Within r2SCAN-L, MnCrP2 in P63/mmc, No. 194 is found to have a calculated bandgap of 0.00 eV. Within GGA-PBEsol, TiMnFe4 in F-43m, No. 216 (sheared by +1.12% between the [001] and [110] axes) is found to have a mean nearest-neighbour distance of 2.449 Å, a minimum first-shell distance around Mn of 2.719 Å and a first-shell Mn bond distance (max.) of 2.868 Å. Pb3CdSe4 in Amm2, No. 38 (external pressure of 2 GPa) was studied in GW (G0W0@HSE06), where its onset of the high-absorption region (α ≥ 10/μm) equals 1.951 eV, its reflectance R at λ = 589 nm equals 46.77 %, its real part of the complex refractive index at 589 nm equals 5.175, its real part of the complex refractive index at 193 nm equals 1.183 and its imaginary refractive index (193 nm) equals 1.972. Within HSE06+D3, C6H8B2O4 in P-1, No. 2 is found to have a conduction-band effective mass of 1.67 m0. RuPtCoAl3 in P4mm, No. 99 was studied in r²SCAN, where its magnetic moment per atom equals 0.07 μB/atom. TlSe-type InGaSe2 (initially P4/ncc) was studied in MACE-MPA-0 (machine-learned potential), where its energy difference ΔE with respect to the I4/mcm phase equals -11.62 meV/atom. Within GGA-PBEsol, MnCu2Pt2Pd4 in Imm2, No. 44 is found to have a near-Fermi-level density of states (DOS, window half-width ≈ 0.2 eV) of 0.715 states/eV per atom, a spin polarization around the Fermi energy of 12.49 % and a max. atomic spin moment ms of 3.624 Bohr magnetons. MgBeZn2Te4 in P3m1, No. 156 was studied in PET-MAD-S 1.6 (machine-learned potential), where its formation energy equals -0.64 eV/atom. Within r²SCAN, LiAu2Al in Fm-3m, No. 225 is found to have a near-Fermi-level density of states (DOS, window half-width ≈ 0.2 eV) of 0.237 states/eV per atom and a mean Fermi velocity ⟨vF⟩ of 13.46 10⁵ m/s. Within GGA-PBEsol, Cu2CaGeTe4 in Ama2, No. 40 is found to have a mean atomic volume of 26.4 Å³/atom. Within r²SCAN, MnZnS2 in P3m1, No. 156 ((10-10)-layered antiferromagnetic order) is found to have a magnetic moment per atom of 0.00 μB/atom. Within HSE12, Ca2HfFeO6 in Fm-3m, No. 225 is found to have a max. atomic spin moment ms of 1.788 Bohr magnetons. Within MACE-MPA-0 (machine-learned potential), Os2Fe4GaSn in Amm2 (remark: without LO-TO splitting) is found to have a maximum zone-center phonon frequency (no LO-TO splitting) of 219 cm^-1. Within rev-vdW-DF2, WMoTe4 in Amm2, No. 38 is found to have a mean atomic volume of 26.1 Å³/atom. Fe5CoRh2 in I4/mmm, No. 139 was studied in GGA-PBEsol, where its magnetic moment per atom equals 2.21 μB/atom. Within GGA-PBEsol, SrCu2O2 in I41/amd is found to have a mean atomic volume of 14.3 Å³/atom. Within GGA-PBEsol, MgCd2Hg2Se5 in I-4m2, No. 119 ((001)-plane biaxial strain: -0.8%) is found to have an E(ε) − E(0) of 0.505 meV/atom and an average in-plane normal stress (+ tensile, − compressive) of -0.330 GPa. Within r²SCAN, CaWMnP2 in I-4m2 (+2% uniaxial strain along [100]) is found to have a magnetic moment per atom of 0.60 μB/atom. Within r²SCAN, V2AlN in P63/mmc, No. 194 (constrained to the Ti2AlN lattice) is found to have a near-Fermi-level density of states (DOS, window half-width ≈ 0.2 eV) of 0.804 states/eV per atom. CuGaTeS in Cc (-1% biaxial strain in the (001) plane) was studied in GGA-PBEsol, where its mean atomic volume equals 22.0 Å³/atom. Within r²SCAN, LaCoSn in P4/nmm, No. 129 (remark: doubtful) is found to have a bulk modulus K of 59 GPa. Within r²SCAN, IrCo3Pt in R3m is found to have a near-Fermi-level density of states (DOS, window half-width ≈ 0.2 eV) of 0.894 states/eV per atom, a spin polarization around the Fermi energy of -60.00 % and a max. atomic spin moment ms of 2.072 Bohr magnetons. Sb4Te3 in R-3m, No. 166 was studied in PET-OMat-S (machine-learned potential), where its mean atomic volume equals 33.7 Å³/atom. Sn2ZrS3Te3 in P3m1, No. 156 (+1.6% uniaxial deformation along [11-20], cell otherwise fixed) was studied in DFT-LDA, where its near-Fermi-level density of states (DOS, window half-width ≈ 0.2 eV) equals 0.247 states/eV per atom.